First-principles data

We ran DFT-LDA on the In$_{2}$GaN$_{2}$As(0 1 0) surface in No. 44 (7.5 Å thick film) and found that its E$_{vac}$ − E$_{F}$ is 4.47 eV.
When a neutral missing Si atom (9-fold site) in WRuSi in No. 157 (relative to the pure elements, supercell of 27 atoms) is calculated with r²SCAN, the formation energy is 2.89 eV.
We ran BLYP on P incorporated on the O sublattice (next to 3 Mg and 3 Zn) in ordered Mg$_{0.5}$Zn$_{0.5}$O in No. 166 (on 1 of 16 sublattice sites) (remark: doubtful) and found that its cell spin magnetic moment is 0.343 μ_B and its largest on-site spin moment is 0.082 μ_B.
When a neutral missing Ga atom in AlGa$_{2}$As$_{3}$ in No. 8 (cell size N$_{atoms}$ = 36) is calculated with r²SCAN, the cell spin magnetic moment is 1.074 μ_B and the largest on-site spin moment is 0.205 μ_B.